Computed values

Task: estimate the DFT (PBEsol) result for K₂Ag₂TiSe₄ in C222 (remark: without LO-TO splitting).
Answer: highest optical phonon frequency at Γ 324 cm-1

Task: estimate the rVV10 result for SnMgSe₂ in P6₃mc (remark: without LO-TO splitting).
Answer: highest optical phonon frequency at Γ 293 cm-1